Relaxed structures from a DFT study of the reaction O-AlMe2* + H2O → O-AlMe(OH)* + CH4 (co-reactant's ligand exchange; following O-H* + AlMe3 → O-AlMe2* + CH4; the grafted Al is bonded to one O and one OH of the surface) on amorphous Ta2O5 with 4.7 OH per nm²

They can include metastable forms, forms that only their symmetry keeps from distorting, and reference structures, such as a clean host or a free molecule. Many lattices were held, and may come from another functional. Learned potentials proposed many of the starting structures, and made any amorphous part.

A slab (1 Al, 2 C, 17 H, 66 O and 24 Ta atoms), relaxed in r2SCAN+rVV10 with the first 49 atoms held:
110
Lattice="11.1278 0 0 -0.443 11.4116 0 0 0 27.5" pbc="T T F"
H 3.724 9.519 6
H 2.882 7.387 6.176
O 2.842 9.295 6.318
O 2.924 6.495 6.567
H 0.595 9.244 6.573
H 1.854 0.684 7.546
O 0.745 9.534 7.479
H 6.773 5.905 7.679
O 9.882 7.999 7.74
O 7.698 6.181 7.752
O 4.599 10.291 7.785
O 2.536 0.328 8.125
O 4.84 5.154 8.054
Ta 2.679 9.712 8.248
Ta 3.183 6.081 8.387
O 7.596 0.341 8.471
O 9.711 10.951 8.577
H 5.228 4.593 8.747
O 1.61 5.16 8.701
O 10.525 2.332 8.774
O 10.202 5.142 8.752
Ta 9.133 6.652 8.841
O 3.209 7.957 8.753
Ta 5.841 0.005 9.033
O 1.934 2.64 8.963
Ta 10.502 9.309 9.037
O 4.866 1.625 9.154
Ta 9.224 1.087 9.33
Ta 0.371 3.85 9.551
O 7.918 2.576 9.663
O 1.227 9.525 9.707
Ta 3.028 1.444 9.814
O 8.508 8.423 9.819
O 3.427 10.754 9.916
O -0.254 7.551 10.129
O 3.652 5.793 10.381
O 8.093 5.995 10.474
O 5.946 4.169 10.618
O 5.814 10.594 10.649
Ta 7.89 4.029 10.814
O 9.86 3.814 10.904
O 9.649 0.663 11.041
O 5.704 8.032 10.97
O 10.435 9.963 11.014
O 1.763 1.004 11.234
O 3.557 2.826 11.165
O 1.224 3.877 11.188
Ta 7.494 7.897 11.373
O 2.809 8.551 11.393
Ta 0.826 8.459 11.521
Ta 4.335 4.61 11.552
Ta 4.387 9.517 11.636
Ta 0.231 0.002 12.223
O 1.215 6.704 12.296
O 7.722 9.41 12.466
O 3.762 11.229 12.511
O -0.051 2.029 12.557
O 8.01 3.511 12.587
Ta 1.948 2.703 12.717
O 10.265 8.102 12.744
O 1.008 9.995 12.714
O 5.393 5.492 12.9
Ta 10.043 3.601 12.971
O 2.934 4.589 12.959
O 9.962 5.445 12.986
O 7.714 6.84 13.011
O 4.82 9.015 13.35
O 3.535 2.297 13.738
O 9.704 11.111 13.701
O 1.613 0.868 13.754
O 0.789 3.93 13.816
Ta 1.72 5.875 13.894
Ta 3.466 0.354 14.095
Ta 9.667 7.022 14.095
O 2.996 7.219 14.135
Ta 8.192 10.162 14.168
Ta 6.496 5.961 14.345
O 6.71 11.318 14.25
O 9.395 3.189 14.749
O 0.196 6.63 14.911
O 8.667 8.487 14.972
O 2.867 10.073 15.031
O 8.352 5.697 15.161
Ta 3.944 8.505 15.204
O 6.303 4.326 15.322
O 5.614 7.237 15.272
O 4.823 0.789 15.46
H 3.045 4.385 15.681
O 2.49 5.173 15.749
Ta 8.058 3.785 15.913
Ta 6.527 0.354 16.082
O 5.406 9.696 16.116
O 7.988 10.749 16.182
O 7.363 2.052 16.265
H 6.072 9.102 16.485
O 3.267 7.737 16.731
H 8.396 10.32 16.94
Al 2.748 6.12 17.345
H 0.223 6.611 17.543
O 8.688 4.25 17.614
H 5.208 5.417 17.68
H 9.4 4.838 17.897
O 6.33 0.149 17.97
C 4.269 5.231 18.216
C 0.969 6.139 18.195
H 4.153 4.141 18.279
H 0.658 5.099 18.373
H 5.473 10.845 18.456
H 4.42 5.582 19.243
H 0.936 6.651 19.162

A slab (1 Al, 2 C, 17 H, 66 O and 24 Ta atoms), relaxed in r2SCAN+rVV10 with the first 49 atoms held:
110
Lattice="11.1278 0 0 -0.443 11.4116 0 0 0 27.5" pbc="T T F"
H 3.724 9.519 6
H 2.882 7.387 6.176
O 2.842 9.295 6.318
O 2.924 6.495 6.567
H 0.595 9.244 6.573
H 1.854 0.684 7.546
O 0.745 9.534 7.479
H 6.773 5.905 7.679
O 9.882 7.999 7.74
O 7.698 6.181 7.752
O 4.599 10.291 7.785
O 2.536 0.328 8.125
O 4.84 5.154 8.054
Ta 2.679 9.712 8.248
Ta 3.183 6.081 8.387
O 7.596 0.341 8.471
O 9.711 10.951 8.577
H 5.228 4.593 8.747
O 1.61 5.16 8.701
O 10.525 2.332 8.774
O 10.202 5.142 8.752
Ta 9.133 6.652 8.841
O 3.209 7.957 8.753
Ta 5.841 0.005 9.033
O 1.934 2.64 8.963
Ta 10.502 9.309 9.037
O 4.866 1.625 9.154
Ta 9.224 1.087 9.33
Ta 0.371 3.85 9.551
O 7.918 2.576 9.663
O 1.227 9.525 9.707
Ta 3.028 1.444 9.814
O 8.508 8.423 9.819
O 3.427 10.754 9.916
O -0.254 7.551 10.129
O 3.652 5.793 10.381
O 8.093 5.995 10.474
O 5.946 4.169 10.618
O 5.814 10.594 10.649
Ta 7.89 4.029 10.814
O 9.86 3.814 10.904
O 9.649 0.663 11.041
O 5.704 8.032 10.97
O 10.435 9.963 11.014
O 1.763 1.004 11.234
O 3.557 2.826 11.165
O 1.224 3.877 11.188
Ta 7.494 7.897 11.373
O 2.809 8.551 11.393
Ta 4.318 4.607 11.558
Ta 0.8 8.404 11.574
Ta 4.362 9.531 11.577
Ta -0.201 11.406 12.207
O -0.06 2.029 12.549
O 1.298 6.799 12.502
O 7.704 9.398 12.483
O 3.777 11.199 12.5
O 7.992 3.504 12.588
Ta 1.928 2.738 12.715
O 10.233 8.081 12.744
O 1.014 9.994 12.704
O 5.373 5.508 12.888
Ta 10.016 3.574 12.997
O 2.901 4.632 12.951
O 9.956 5.42 12.972
O 7.708 6.814 12.995
O 4.84 9.013 13.348
O 3.549 2.308 13.663
O 9.738 11.085 13.709
O 1.608 0.89 13.766
O 0.762 3.918 13.84
Ta 3.457 0.388 14.064
Ta 1.762 5.82 14.135
Ta 9.653 6.972 14.099
Ta 8.238 10.135 14.176
O 6.754 11.357 14.193
Ta 6.506 5.935 14.321
O 2.941 7.223 14.619
O 9.354 3.134 14.76
O 0.127 6.572 14.976
O 8.684 8.46 14.965
O 2.88 10.084 14.968
Ta 4.113 8.633 15.109
O 8.331 5.655 15.158
O 5.685 7.268 15.205
O 6.274 4.264 15.271
O 4.817 0.86 15.402
O 2.382 4.98 15.773
Ta 7.975 3.714 15.911
Ta 6.507 0.286 15.963
H 2.215 4.072 16.039
O 5.314 9.852 16.157
O 7.989 10.686 16.154
O 7.338 1.991 16.373
H 8.122 10.034 16.853
O 3.887 8.172 17.078
H 3.432 7.391 17.407
H 7.237 8.003 17.457
O 8.526 4.273 17.624
H 8.629 5.185 17.919
O 5.939 11.293 17.934
Al 5.132 9.402 18.012
C 6.735 8.302 18.389
H 6.643 0.457 18.657
H 6.471 7.372 18.908
H 7.475 8.805 19.024
H 3.055 10.582 18.975
C 3.835 9.933 19.393
H 3.317 9.073 19.832
H 4.291 10.488 20.222

A slab (1 Al, 2 C, 17 H, 66 O and 24 Ta atoms), relaxed in r2SCAN+rVV10 with the first 49 atoms held:
110
Lattice="11.1278 0 0 -0.443 11.4116 0 0 0 27.5" pbc="T T F"
H 3.724 9.519 6
H 2.882 7.387 6.176
O 2.842 9.295 6.318
O 2.924 6.495 6.567
H 0.595 9.244 6.573
H 1.854 0.684 7.546
O 0.745 9.534 7.479
H 6.773 5.905 7.679
O 9.882 7.999 7.74
O 7.698 6.181 7.752
O 4.599 10.292 7.785
O 2.536 0.328 8.125
O 4.84 5.154 8.054
Ta 2.679 9.712 8.248
Ta 3.183 6.081 8.387
O 7.596 0.341 8.471
O 9.711 10.951 8.577
H 5.228 4.592 8.747
O 1.61 5.16 8.701
O 10.525 2.332 8.774
O 10.202 5.142 8.752
Ta 9.133 6.652 8.841
O 3.209 7.957 8.753
Ta 5.841 0.005 9.033
O 1.934 2.64 8.963
Ta 10.502 9.309 9.037
O 4.866 1.625 9.154
Ta 9.224 1.087 9.33
Ta 0.372 3.85 9.551
O 7.918 2.576 9.663
O 1.227 9.526 9.707
Ta 3.028 1.444 9.814
O 8.508 8.423 9.819
O 3.427 10.754 9.916
O -0.254 7.551 10.128
O 3.652 5.792 10.381
O 8.093 5.994 10.474
O 5.946 4.169 10.618
O 5.814 10.594 10.649
Ta 7.89 4.029 10.814
O 9.86 3.814 10.904
O 9.649 0.663 11.041
O 5.704 8.032 10.97
O 10.435 9.963 11.014
O 1.763 1.004 11.234
O 3.557 2.826 11.165
O 1.224 3.877 11.188
Ta 7.494 7.897 11.373
O 2.809 8.551 11.393
Ta 0.824 8.46 11.521
Ta 4.335 4.61 11.553
Ta 4.387 9.517 11.634
Ta 0.231 0.003 12.222
O 1.214 6.708 12.302
O 7.721 9.411 12.465
O 3.763 11.231 12.508
O -0.052 2.029 12.558
O 8.01 3.509 12.587
Ta 1.948 2.704 12.718
O 10.259 8.102 12.739
O 1.006 9.994 12.715
O 5.393 5.491 12.901
Ta 10.042 3.601 12.972
O 2.935 4.59 12.963
O 9.961 5.445 12.986
O 7.71 6.84 13.012
O 4.821 9.017 13.348
O 3.537 2.298 13.734
O 9.704 11.111 13.701
O 1.615 0.87 13.753
O 0.79 3.931 13.817
Ta 1.719 5.874 13.897
Ta 3.468 0.357 14.092
Ta 9.664 7.024 14.093
O 3.005 7.209 14.138
Ta 8.192 10.163 14.167
O 6.711 11.319 14.248
Ta 6.493 5.963 14.348
O 9.396 3.193 14.751
O 0.193 6.639 14.908
O 8.667 8.487 14.972
O 2.867 10.075 15.023
O 8.349 5.699 15.162
Ta 3.943 8.508 15.201
O 6.3 4.327 15.325
O 5.61 7.236 15.278
O 4.825 0.789 15.458
H 3.015 4.418 15.74
O 2.443 5.195 15.78
Ta 8.054 3.787 15.913
Ta 6.528 0.353 16.08
O 5.406 9.697 16.114
O 7.989 10.748 16.18
O 7.368 2.05 16.261
H 6.07 9.102 16.487
O 3.25 7.764 16.731
H 8.395 10.316 16.937
Al 2.67 6.177 17.362
H 0.157 6.772 17.514
O 8.67 4.257 17.618
H 5.078 5.341 17.712
H 9.352 4.881 17.899
O 6.333 0.15 17.968
C 0.874 6.269 18.172
H 0.521 5.241 18.341
C 4.147 5.279 18.29
H 3.961 4.214 18.476
H 5.471 10.85 18.458
H 0.85 6.775 19.143
H 4.356 5.728 19.268

A slab (1 Al, 2 C, 17 H, 66 O and 24 Ta atoms), relaxed in r2SCAN+rVV10 with the first 49 atoms held:
110
Lattice="11.1278 0 0 -0.443 11.4116 0 0 0 27.5" pbc="T T F"
H 3.724 9.519 6
H 2.882 7.387 6.176
O 2.842 9.295 6.318
O 2.924 6.495 6.567
H 0.595 9.244 6.573
H 1.854 0.684 7.546
O 0.745 9.534 7.479
H 6.773 5.905 7.679
O 9.882 7.999 7.74
O 7.698 6.181 7.752
O 4.599 10.291 7.785
O 2.536 0.328 8.125
O 4.84 5.154 8.054
Ta 2.679 9.712 8.248
Ta 3.183 6.081 8.387
O 7.596 0.341 8.471
O 9.711 10.951 8.577
H 5.228 4.593 8.747
O 1.61 5.16 8.701
O 10.525 2.332 8.774
O 10.202 5.142 8.752
Ta 9.133 6.652 8.841
O 3.209 7.957 8.753
Ta 5.841 0.005 9.033
O 1.934 2.64 8.963
Ta 10.502 9.309 9.037
O 4.866 1.625 9.154
Ta 9.224 1.087 9.33
Ta 0.371 3.85 9.551
O 7.918 2.576 9.663
O 1.227 9.525 9.707
Ta 3.028 1.444 9.814
O 8.508 8.423 9.819
O 3.427 10.754 9.916
O -0.254 7.551 10.129
O 3.652 5.793 10.381
O 8.093 5.995 10.474
O 5.946 4.169 10.618
O 5.814 10.594 10.649
Ta 7.89 4.029 10.814
O 9.86 3.814 10.904
O 9.649 0.663 11.041
O 5.704 8.032 10.97
O 10.435 9.963 11.014
O 1.763 1.004 11.234
O 3.557 2.826 11.165
O 1.224 3.877 11.188
Ta 7.494 7.897 11.373
O 2.809 8.551 11.393
Ta 0.825 8.459 11.521
Ta 4.335 4.61 11.552
Ta 4.387 9.517 11.635
Ta 0.231 0.002 12.222
O 1.215 6.705 12.3
O 7.723 9.411 12.465
O 3.763 11.23 12.509
O -0.051 2.029 12.557
O 8.01 3.512 12.587
Ta 1.948 2.703 12.717
O 10.264 8.102 12.743
O 1.008 9.996 12.714
O 5.394 5.493 12.899
Ta 10.043 3.602 12.971
O 2.936 4.59 12.962
O 9.962 5.446 12.988
O 7.714 6.84 13.012
O 4.82 9.015 13.349
O 3.536 2.298 13.738
O 9.706 11.112 13.702
O 1.615 0.87 13.753
O 0.791 3.931 13.817
Ta 1.721 5.875 13.897
Ta 3.468 0.356 14.093
Ta 9.666 7.024 14.095
O 3 7.215 14.139
Ta 8.194 10.163 14.167
O 6.712 11.319 14.248
Ta 6.496 5.963 14.346
O 9.396 3.19 14.748
O 0.195 6.634 14.911
O 8.666 8.488 14.973
O 2.866 10.075 15.029
O 8.352 5.7 15.162
Ta 3.944 8.509 15.204
O 6.302 4.326 15.321
O 5.614 7.237 15.274
O 4.826 0.789 15.457
H 3.018 4.392 15.714
O 2.468 5.184 15.767
Ta 8.057 3.786 15.912
Ta 6.529 0.354 16.081
O 5.408 9.698 16.115
O 7.99 10.751 16.181
O 7.366 2.052 16.266
H 6.073 9.103 16.487
O 3.265 7.749 16.732
H 8.398 10.324 16.94
Al 2.714 6.148 17.358
H 0.201 6.705 17.53
O 8.68 4.257 17.614
H 5.145 5.36 17.715
H 9.366 4.875 17.897
O 6.33 0.148 17.969
C 0.929 6.217 18.187
C 4.204 5.252 18.271
H 4.043 4.176 18.408
H 0.589 5.187 18.37
H 5.454 10.85 18.448
H 0.91 6.735 19.152
H 4.384 5.663 19.271

A slab (1 Al, 2 C, 19 H, 67 O and 24 Ta atoms), relaxed in r2SCAN+rVV10 with the first 49 atoms held:
113
Lattice="11.1278 0 0 -0.443 11.4116 0 0 0 27.5" pbc="T T F"
H 3.724 9.519 6
H 2.882 7.387 6.176
O 2.842 9.295 6.318
O 2.924 6.495 6.567
H 0.595 9.244 6.573
H 1.854 0.684 7.546
O 0.745 9.534 7.479
H 6.773 5.905 7.679
O 9.882 7.999 7.74
O 7.698 6.181 7.752
O 4.599 10.292 7.785
O 2.536 0.328 8.125
O 4.84 5.154 8.054
Ta 2.679 9.712 8.248
Ta 3.183 6.081 8.387
O 7.596 0.341 8.471
O 9.711 10.951 8.577
H 5.228 4.592 8.747
O 1.61 5.16 8.701
O 10.525 2.332 8.774
O 10.202 5.142 8.752
Ta 9.133 6.652 8.841
O 3.209 7.957 8.753
Ta 5.841 0.005 9.033
O 1.934 2.64 8.963
Ta 10.502 9.309 9.037
O 4.866 1.625 9.154
Ta 9.224 1.087 9.33
Ta 0.372 3.85 9.551
O 7.918 2.576 9.663
O 1.227 9.526 9.707
Ta 3.028 1.444 9.814
O 8.508 8.423 9.819
O 3.427 10.754 9.916
O -0.254 7.551 10.128
O 3.652 5.792 10.381
O 8.093 5.994 10.474
O 5.946 4.169 10.618
O 5.814 10.594 10.649
Ta 7.89 4.029 10.814
O 9.86 3.814 10.904
O 9.649 0.663 11.041
O 5.704 8.032 10.97
O 10.435 9.963 11.014
O 1.763 1.004 11.234
O 3.557 2.826 11.165
O 1.224 3.877 11.188
Ta 7.494 7.897 11.373
O 2.809 8.551 11.393
Ta 4.337 4.605 11.547
Ta 0.822 8.465 11.521
Ta 4.386 9.519 11.629
Ta 0.234 0.009 12.219
O 1.214 6.704 12.303
O 7.731 9.406 12.465
O 3.771 11.229 12.512
O -0.055 2.033 12.57
O 7.982 3.505 12.58
Ta 1.932 2.716 12.721
O 1.011 9.999 12.709
O 10.279 8.095 12.758
O 5.396 5.482 12.9
Ta 9.993 3.572 13.023
O 2.933 4.597 12.963
O 9.949 5.426 13.015
O 7.721 6.837 13.012
O 4.823 9.009 13.345
O 3.532 2.31 13.738
O 9.721 11.107 13.705
O 1.622 0.87 13.754
O 0.791 3.928 13.847
Ta 1.721 5.876 13.888
Ta 3.48 0.373 14.093
Ta 9.671 7.01 14.104
O 2.988 7.218 14.164
Ta 8.208 10.16 14.166
O 6.732 11.323 14.237
Ta 6.516 5.949 14.333
O 9.35 3.17 14.743
O 0.191 6.595 14.941
O 8.679 8.487 14.976
O 2.889 10.086 15.036
O 8.347 5.73 15.197
Ta 3.969 8.522 15.192
O 6.349 4.281 15.281
O 5.624 7.219 15.257
O 4.85 0.813 15.446
H 3.034 4.37 15.668
O 2.478 5.153 15.783
Ta 8.043 3.85 16.038
Ta 6.56 0.382 16.063
O 5.434 9.705 16.097
O 8.006 10.752 16.177
O 7.415 2.055 16.262
H 10.831 4.308 16.308
H 6.106 9.116 16.465
O 3.337 7.743 16.74
O 10.083 4.197 16.915
H 8.406 10.312 16.933
Al 2.884 6.114 17.334
H 4.644 4.214 17.68
H 10.202 4.815 17.653
H 0.387 6.57 17.72
O 7.789 4.411 17.849
H 5.369 5.831 17.798
O 6.337 0.167 17.954
C 4.495 5.228 18.078
H 6.876 4.49 18.172
C 1.2 6.189 18.353
H 5.434 10.856 18.388
H 0.916 5.204 18.749
H 4.479 5.15 19.171
H 1.259 6.861 19.216

A slab (1 Al, 2 C, 19 H, 67 O and 24 Ta atoms), relaxed in r2SCAN+rVV10 with the first 49 atoms held:
113
Lattice="11.1278 0 0 -0.443 11.4116 0 0 0 27.5" pbc="T T F"
H 3.724 9.519 6
H 2.882 7.387 6.176
O 2.842 9.295 6.318
O 2.924 6.495 6.567
H 0.595 9.244 6.573
H 1.854 0.684 7.546
O 0.745 9.534 7.479
H 6.773 5.905 7.679
O 9.882 7.999 7.74
O 7.698 6.181 7.752
O 4.599 10.292 7.785
O 2.536 0.328 8.125
O 4.84 5.154 8.054
Ta 2.679 9.712 8.248
Ta 3.183 6.081 8.387
O 7.596 0.341 8.471
O 9.711 10.951 8.577
H 5.228 4.592 8.747
O 1.61 5.16 8.701
O 10.525 2.332 8.774
O 10.202 5.142 8.752
Ta 9.133 6.652 8.841
O 3.209 7.957 8.753
Ta 5.841 0.005 9.033
O 1.934 2.64 8.963
Ta 10.502 9.309 9.037
O 4.866 1.625 9.154
Ta 9.224 1.087 9.33
Ta 0.372 3.85 9.551
O 7.918 2.576 9.663
O 1.227 9.526 9.707
Ta 3.028 1.444 9.814
O 8.508 8.423 9.819
O 3.427 10.754 9.916
O -0.254 7.551 10.128
O 3.652 5.792 10.381
O 8.093 5.994 10.474
O 5.946 4.169 10.618
O 5.814 10.594 10.649
Ta 7.89 4.029 10.814
O 9.86 3.814 10.904
O 9.649 0.663 11.041
O 5.704 8.032 10.97
O 10.435 9.963 11.014
O 1.763 1.004 11.234
O 3.557 2.826 11.165
O 1.224 3.877 11.188
Ta 7.494 7.897 11.373
O 2.809 8.551 11.393
Ta 0.806 8.43 11.544
Ta 4.329 4.604 11.553
Ta 4.379 9.515 11.612
Ta -0.202 11.403 12.216
O 1.19 6.77 12.419
O 7.684 9.419 12.463
O 3.777 11.208 12.517
O -0.039 2.022 12.562
O 7.982 3.499 12.573
Ta 1.941 2.715 12.72
O 10.153 8.092 12.678
O 0.984 9.972 12.736
O 5.374 5.462 12.926
Ta 9.999 3.557 12.991
O 2.911 4.597 12.963
O 7.671 6.821 13.017
O 9.935 5.405 13.067
O 4.841 8.997 13.343
O 3.571 2.296 13.682
O 9.71 11.108 13.695
O 1.64 0.867 13.767
O 0.77 3.911 13.851
Ta 1.731 5.82 14.012
Ta 3.496 0.386 14.091
Ta 9.638 7.041 14.084
Ta 8.188 10.178 14.148
O 3.061 7.165 14.186
O 6.731 11.374 14.24
Ta 6.501 5.92 14.352
O 9.322 3.074 14.698
O 0.142 6.749 14.93
O 8.63 8.506 14.969
O 2.917 10.07 15.007
Ta 4.003 8.519 15.134
O 8.349 5.722 15.23
O 6.397 4.239 15.273
O 5.623 7.179 15.314
O 4.849 0.818 15.471
O 2.132 5.311 15.838
Ta 8.124 3.836 15.996
Ta 6.569 0.401 16.068
H -0.112 4.309 16.143
O 5.468 9.694 16.069
O 8.014 10.774 16.167
O 7.428 2.065 16.332
H 6.17 9.102 16.369
O 10.257 4.214 16.746
O 3.296 7.83 16.769
H 8.391 10.296 16.91
Al 2.382 6.418 17.126
H 3.794 4.557 17.44
H 10.368 4.847 17.467
O 7.954 4.314 17.861
H 5.472 4.698 17.913
O 6.345 0.122 17.964
H 4.467 6.109 18.15
C 4.463 5.013 18.178
H 5.457 10.756 18.312
H 7.687 3.67 18.523
H 0.308 6.788 18.533
C 1.271 6.292 18.71
H 1.069 5.254 18.994
H 4.197 4.674 19.177
H 1.713 6.786 19.581

A slab (1 Al, 2 C, 19 H, 67 O and 24 Ta atoms), relaxed in r2SCAN+rVV10 with the first 49 atoms held:
113
Lattice="11.1278 0 0 -0.443 11.4116 0 0 0 27.5" pbc="T T F"
H 3.724 9.519 6
H 2.882 7.387 6.176
O 2.842 9.295 6.318
O 2.924 6.495 6.567
H 0.595 9.244 6.573
H 1.854 0.684 7.546
O 0.745 9.534 7.479
H 6.773 5.905 7.679
O 9.882 7.999 7.74
O 7.698 6.181 7.752
O 4.599 10.292 7.785
O 2.536 0.328 8.125
O 4.84 5.154 8.054
Ta 2.679 9.712 8.248
Ta 3.183 6.081 8.387
O 7.596 0.341 8.471
O 9.711 10.951 8.577
H 5.228 4.592 8.747
O 1.61 5.16 8.701
O 10.525 2.332 8.774
O 10.202 5.142 8.752
Ta 9.133 6.652 8.841
O 3.209 7.957 8.753
Ta 5.841 0.005 9.033
O 1.934 2.64 8.963
Ta 10.502 9.309 9.037
O 4.866 1.625 9.154
Ta 9.224 1.087 9.33
Ta 0.372 3.85 9.551
O 7.918 2.576 9.663
O 1.227 9.526 9.707
Ta 3.028 1.444 9.814
O 8.508 8.423 9.819
O 3.427 10.754 9.916
O -0.254 7.551 10.128
O 3.652 5.792 10.381
O 8.093 5.994 10.474
O 5.946 4.169 10.618
O 5.814 10.594 10.649
Ta 7.89 4.029 10.814
O 9.86 3.814 10.904
O 9.649 0.663 11.041
O 5.704 8.032 10.97
O 10.435 9.963 11.014
O 1.763 1.004 11.234
O 3.557 2.826 11.165
O 1.224 3.877 11.188
Ta 7.494 7.897 11.373
O 2.809 8.551 11.393
Ta 0.804 8.433 11.545
Ta 4.331 4.604 11.553
Ta 4.379 9.513 11.612
Ta -0.208 11.405 12.218
O 1.194 6.771 12.421
O 7.684 9.419 12.463
O 3.773 11.2 12.52
O -0.042 2.023 12.562
O 7.985 3.509 12.578
Ta 1.942 2.71 12.717
O 10.157 8.094 12.68
O 0.984 9.975 12.735
O 5.38 5.459 12.923
Ta 10.002 3.562 12.996
O 2.917 4.592 12.966
O 7.677 6.822 13.01
O 9.959 5.412 13.063
O 4.838 8.989 13.344
O 3.567 2.283 13.683
O 9.704 11.11 13.695
O 1.631 0.864 13.769
O 0.778 3.907 13.848
Ta 1.729 5.811 14.004
Ta 3.483 0.373 14.092
Ta 9.644 7.041 14.088
Ta 8.183 10.176 14.15
O 3.07 7.144 14.189
O 6.716 11.359 14.24
Ta 6.511 5.923 14.346
O 9.339 3.098 14.711
O 0.15 6.767 14.942
O 8.631 8.505 14.969
O 2.913 10.051 15.004
Ta 4.007 8.506 15.132
O 8.354 5.717 15.198
O 6.392 4.245 15.28
O 5.635 7.183 15.311
O 4.831 0.807 15.474
O 2.105 5.304 15.842
Ta 8.107 3.829 16.003
Ta 6.554 0.392 16.069
O 5.457 9.685 16.076
H -0.143 4.343 16.235
O 8.003 10.776 16.169
O 7.403 2.063 16.314
H 6.161 9.098 16.382
H 4.073 3.724 16.825
O 10.207 4.206 16.805
O 3.291 7.809 16.77
H 8.388 10.313 16.918
Al 2.274 6.467 17.083
H 10.274 4.79 17.571
H 4.933 5 17.717
C 4.422 4.036 17.808
O 7.977 4.368 17.854
O 6.326 0.125 17.962
H 5.111 3.284 18.198
H 7.146 4.199 18.312
H 5.443 10.764 18.326
H 3.581 4.12 18.5
H 0.3 6.775 18.645
C 1.279 6.29 18.737
H 1.108 5.244 19.011
H 1.783 6.773 19.578

A slab (1 Al, 2 C, 19 H, 67 O and 24 Ta atoms), relaxed in r2SCAN+rVV10 with the first 49 atoms held:
113
Lattice="11.1278 0 0 -0.443 11.4116 0 0 0 27.5" pbc="T T F"
H 3.724 9.519 6
H 2.882 7.387 6.176
O 2.842 9.295 6.318
O 2.924 6.495 6.567
H 0.595 9.244 6.573
H 1.854 0.684 7.546
O 0.745 9.534 7.479
H 6.773 5.905 7.679
O 9.882 7.999 7.74
O 7.698 6.181 7.752
O 4.599 10.292 7.785
O 2.536 0.328 8.125
O 4.84 5.154 8.054
Ta 2.679 9.712 8.248
Ta 3.183 6.081 8.387
O 7.596 0.341 8.471
O 9.711 10.951 8.577
H 5.228 4.592 8.747
O 1.61 5.16 8.701
O 10.525 2.332 8.774
O 10.202 5.142 8.752
Ta 9.133 6.652 8.841
O 3.209 7.957 8.753
Ta 5.841 0.005 9.033
O 1.934 2.64 8.963
Ta 10.502 9.309 9.037
O 4.866 1.625 9.154
Ta 9.224 1.087 9.33
Ta 0.372 3.85 9.551
O 7.918 2.576 9.663
O 1.227 9.526 9.707
Ta 3.028 1.444 9.814
O 8.508 8.423 9.819
O 3.427 10.754 9.916
O -0.254 7.551 10.128
O 3.652 5.792 10.381
O 8.093 5.994 10.474
O 5.946 4.169 10.618
O 5.814 10.594 10.649
Ta 7.89 4.029 10.814
O 9.86 3.814 10.904
O 9.649 0.663 11.041
O 5.704 8.032 10.97
O 10.435 9.963 11.014
O 1.763 1.004 11.234
O 3.557 2.826 11.165
O 1.224 3.877 11.188
Ta 7.494 7.897 11.373
O 2.809 8.551 11.393
Ta 4.325 4.61 11.553
Ta 0.816 8.418 11.553
Ta 4.382 9.516 11.62
Ta -0.205 11.4 12.212
O 1.178 6.791 12.47
O 7.682 9.419 12.46
O 3.752 11.218 12.501
O -0.047 2.026 12.557
O 8.009 3.504 12.588
Ta 1.95 2.708 12.719
O 10.13 8.109 12.675
O 0.979 9.969 12.74
O 5.366 5.52 12.888
Ta 10.038 3.585 12.973
O 2.927 4.594 12.978
O 9.949 5.432 13.011
O 7.669 6.823 13.011
O 4.85 9.031 13.343
O 3.558 2.281 13.697
O 9.702 11.11 13.693
O 1.616 0.867 13.758
O 0.781 3.922 13.829
Ta 9.596 7.037 14.043
Ta 3.462 0.357 14.081
Ta 1.762 5.801 14.065
O 3.083 7.178 14.138
Ta 8.186 10.173 14.145
O 6.725 11.363 14.232
Ta 6.461 5.949 14.343
O 9.395 3.161 14.752
O 0.096 6.726 14.951
O 8.618 8.489 14.965
O 2.871 10.061 14.997
Ta 3.964 8.507 15.147
O 6.27 4.263 15.24
O 8.307 5.682 15.173
O 5.62 7.218 15.316
O 4.821 0.769 15.467
Ta 8.01 3.767 15.863
O 2.216 5.409 15.854
Ta 6.527 0.332 16.059
O 5.449 9.689 16.075
O 8.009 10.759 16.16
O 7.361 2.037 16.278
H 0.263 6.934 16.413
H 6.123 9.079 16.4
O 3.278 7.844 16.756
H 4.477 3.089 16.942
H 8.38 10.272 16.901
Al 2.406 6.42 17.283
O 0.605 7.025 17.38
O 8.558 4.259 17.618
H 0.026 6.501 17.945
O 6.388 0.097 17.969
C 4.751 3.204 17.99
H 5.29 4.145 18.116
H 5.38 2.37 18.301
H 8.394 3.692 18.379
H 5.506 10.764 18.387
H 3.853 3.227 18.606
C 2.717 5.78 19.092
H 2.191 4.846 19.319
H 3.77 5.615 19.332
H 2.35 6.538 19.797
